Calculations on a single Si vacancy in the near-interface region of HfSiO4 on (001)-oriented Si (on the Si side, 8.6 Å from interface 1 (HfSiO4 on the top (001) face of Si), site with 4 Si nearest neighbors) with TASK (remark: one site in one model; a nearby site is lower; a lower state of another sort isn't counted; the same calculation in HSE06 missed its lab check) yield an effective correlation energy U (charge +1) of 0.32 eV.
With DFT-r2SCAN, we obtain for an interstitial O defect in the near-interface region of an amorphous Al2O3/bixbyite In2O3(001) stack (2.7 Å into amorphous Al2O3 from interface 2, bonded to 1 Al + 1 In + 1 O at charge +2 and to 2 Al + 2 In at charge -2) (remark: one site in one model; includes a wider rearrangement of the stack; the defect moves or rebonds away from this site; not converged with the cell's size; its depth differs with its charge; the same calculation in HSE06 missed its lab check) an effective correlation energy U (charge -1) of 0.37 eV.
With DFT-r2SCAN, we obtain for interstitial O in amorphous Ga2O3 (at a site where it rests at charge 0 as a peroxide ion, with O bonded to Ga at 2.14 Å, Ga at 2.16 Å, and O bonded to Ga at 1.84 Å) (remark: a learned potential made the glass; not checked against measurements, and a related check on crystals missed; a single hole may be bound too weakly; one site in one model; a lower form of another sort isn't counted) an effective correlation energy U of -0.75 eV.
With DFT-HSE06, we obtain for Ga vacancy near the pseudomorphic Al0.25Ga0.75N/GaN(0001) interface (3.5 Å inside Al0.25Ga0.75N, measured from interface 2 with the N-polar (000-1) face of GaN, bonded to 4 N) (remark: one site in one model; the defect moves or rebonds away from this site; includes a wider rearrangement of the stack; this method missed its lab check) an effective correlation energy U (charge +3) of 0.95 eV.
Calculations on N on O's site near the interface of amorphous HfO2 on amorphous InGa3Zn2O8 (1.9 Å into the amorphous HfO2 from interface 1, at a site bonded to 3 Hf + 1 Zn) with DFT-HSE06 (remark: one site in one model; includes a wider rearrangement of the stack; this method missed its lab check) yield an effective correlation energy U (charge +1) of 1.04 eV and an effective correlation energy U (charge 0) of -1.10 eV.
Calculations on an O vacancy near the interface of ZrO2/SiO2 on Si(001) (1.8 Å into amorphous ZrO2 from interface 3 (the second SiO2/ZrO2 interface), site bonded to 3 Zr) with HISS (remark: one site in one model; a lower structure may be missing; the same calculation in HSE06 missed its lab check) yield an effective correlation energy U (charge +1) of 0.31 eV.
Calculations on interstitial O in amorphous In-Ga oxide (In:Ga = 3:1) (at a site where it rests at charge 0 as a peroxide ion, with O bonded to In at 2.11 Å, In at 2.13 Å, and O bonded to In at 2.12 Å, Ga at 2.14 Å) with HISS (remark: a learned potential made the glass; not checked against measurements, and a related check on crystals missed; a single hole may be bound too weakly; one site in one model; includes a lasting rearrangement of the glass) yield an effective correlation energy U of -0.53 eV.
With DFT-HSE06, we obtain for an In vacancy near the interface of pseudomorphic In0.5Ga0.5As on InP(001) (2.2 Å into the In0.5Ga0.5As from interface 1, site bonded to 4 As) (remark: one site in one model; a nearby site is lower; a lower state of another sort isn't counted; a broken-symmetry spin state; this method missed its lab check) an effective correlation energy U (charge -2) of 0.20 eV.
Calculations on a gallium vacancy near the interface of Al2O3 with the As-terminated (001) surface of In0.5Ga0.5As (2.4 Å into the In0.5Ga0.5As from interface 1, the upper As-terminated (001) face of In0.5Ga0.5As against Al2O3, site bonded to 4 As) with TASK (remark: one site in one model; the defect moves or rebonds away from this site; includes a wider rearrangement of the stack; not converged with the cell's size; a lower state of another sort isn't counted; the same calculation in HSE06 missed its lab check) yield an effective correlation energy U (charge 0) of -1.56 eV.
With TASK, we obtain for a gallium vacancy near the interface of HfO2 with the (0001) surface of GaN (GaN side of interface 1, the Ga-face (0001) of GaN facing HfO2, 6.1 Å in, 4 N neighbours) (remark: one site in one model; a broken-symmetry spin state; the same calculation in HSE06 missed its lab check) an effective correlation energy U (charge 0) of 0.80 eV.
Calculations on interstitial O near the interface of amorphous Al2O3 on amorphous In3GaZn2O8 (7.3 Å into the amorphous In3GaZn2O8 from interface 2, bonded to 1 In + 1 O + 1 Zn at charge +2, bonded to 2 In + 2 Zn at charge -2) with DFT-r2SCAN (remark: one site in one model; the same calculation in HSE06 missed its lab check) yield an effective correlation energy U (charge 0) of 0.52 eV and an effective correlation energy U (charge -1) of -0.14 eV.
With DFT-HSE06, we obtain for O interstitial in amorphous In-Ga-Zn-O (In:Ga:Zn = 3:1:2) (site whose relaxed q = 0 state is a peroxy group, bonds in Å: first O to Zn 1.99, In 2.29 and In 2.36, second O to In 2.15 and 2.48) (remark: a learned potential made the glass; not checked against measurements, and a related check on crystals missed; a single hole may be bound too weakly; one site in one model) an effective correlation energy U of -0.55 eV.
Calculations on an N vacancy near the Si3N4/GaN interface, polar faces of GaN (3.7 Å inside the a-Si3N4 layer, measured from interface 2 with the N-face (000-1) of GaN, site bonded to 3 Si atoms) with DFT-r2SCAN (remark: one site in one model; includes a wider rearrangement of the stack; the carrier is trapped on other atoms nearby; not converged with the cell's size; the same calculation in HSE06 missed its lab check) yield an effective correlation energy U (charge +1) of 0.35 eV and an effective correlation energy U (charge 0) of 0.40 eV.
With TASK, we obtain for an Al vacancy near the Si3N4/Al0.25Ga0.75N interface, polar faces of Al0.25Ga0.75N (depth 3.9 Å in Al0.25Ga0.75N, interface 2 = N-polar (000-1) Al0.25Ga0.75N meeting Si3N4, 4 N nearest neighbours) (remark: one site in one model; the defect moves or rebonds away from this site; the same calculation in HSE06 missed its lab check) an effective correlation energy U (charge +2) of -0.67 eV and an effective correlation energy U (charge +1) of 0.62 eV.
Calculations on vacant O site near the junction of GeO2 with the (110) surface of Ge (0.6 Å from interface 1 in a-GeO2, coordinated by 2 Ge) with TASK (remark: one site in one model; the same calculation in HSE06 missed its lab check) yield an effective correlation energy U (charge +1) of -0.51 eV.
Calculations on a single Si vacancy in the near-interface region of Al2O3 on (001)-oriented Si (3.0 Å into the Si from interface 2, the lower (001) face of Si against Al2O3, at a site bonded to 4 Si) with TASK (remark: one site in one model; a nearby site is lower; a lower state of another sort isn't counted; a broken-symmetry spin state; the same calculation in HSE06 missed its lab check) yield an effective correlation energy U (charge +1) of 0.30 eV and an effective correlation energy U (charge 0) of 0.70 eV.
With DFT-r2SCAN, we obtain for a near-interface oxygen interstitial in Al2O3/4H-SiC(0001) (5.2 Å deep in amorphous Al2O3, counted from interface 2 (C face (000-1) of 4H-SiC), coordinated by 2 Al at charge 0, by 3 Al at charge -2) (remark: one site in one model; the defect moves or rebonds away from this site; its depth differs with its charge; the same calculation in HSE06 missed its lab check) an effective correlation energy U (charge -1) of -0.82 eV.
Calculations on nitrogen substituting for oxygen in amorphous indium gallium zinc oxide (In:Ga:Zn = 1:2:1) (average over sites) with HSE06 (relaxed in HSE06) (remark: a learned potential made the glass; not checked against measurements, and a related check on crystals missed) yield an effective correlation energy U of 0.03 eV.
With TASK, we obtain for extra O atom at an interstitial site near the amorphous HfO2/amorphous In2O3 interface (within amorphous In2O3, 6.9 Å off interface 1, attached to 2 O in charge state q = +2, to 4 In in charge state q = -2) (remark: one site in one model; its depth differs with its charge; the same calculation in HSE06 missed its lab check) an effective correlation energy U (charge +1) of 0.46 eV, an effective correlation energy U (charge 0) of 0.14 eV and an effective correlation energy U (charge -1) of -0.54 eV.
With DFT-HSE06, we obtain for Ga on Hf's site near the interface of amorphous HfO2 on amorphous InGaZn4O7 (0.4 Å into the amorphous HfO2 from interface 2, at a site bonded to 7 O) (remark: one site in one model; involves a charge at which the stack's own anions bond to each other; this method missed its lab check) an effective correlation energy U (charge 0) of -0.91 eV.
Calculations on Zn on Si's site near the interface of amorphous SiO2 on amorphous InGaZnO4 (model 2) (1.6 Å into the amorphous SiO2 from interface 2, at a site bonded to 4 O) with DFT-r2SCAN (remark: one site in one model; includes a wider rearrangement of the stack; not converged with the cell's size; the same calculation in HSE06 missed its lab check) yield an effective correlation energy U (charge -1) of -0.63 eV.
Calculations on Mo on Al's site near the interface of amorphous Al2O3 on monolayer MoS2 (2.3 Å into the amorphous Al2O3 from interface 1, at a site bonded to 4 O) with HSE06+D3(BJ) (remark: one site in one model; includes a wider rearrangement of the stack; not converged with the cell's size; a broken-symmetry spin state; its depth differs with its charge; this method missed its lab check) yield an effective correlation energy U (charge 0) of 0.45 eV.
With DFT-HSE06, we obtain for an O vacancy near the interface of amorphous Al2O3 on ZnO(11-20) (3.5 Å into the amorphous Al2O3 from interface 2, at a site bonded to 3 Al) (remark: one site in one model; a nearby site is lower; a lower state of another sort isn't counted; not converged with the cell's size; a lower structure may be missing; this method missed its lab check) an effective correlation energy U (charge +1) of 0.34 eV.
With HISS, we obtain for H_i near the HfO2/SiO2/Si0.75Ge0.25(001) interface (Si0.75Ge0.25 strained to Si) (0.6 Å into the Si0.75Ge0.25 from interface 1, the upper (001) face of Si0.75Ge0.25 against SiO2, bonded to 2 Si at charge +1, bonded to 1 Si at charge -1) (remark: one site in one model; its rebonding leaves an atom further out short of a bond; the same calculation in HSE06 missed its lab check) an effective correlation energy U (charge 0) of -0.35 eV.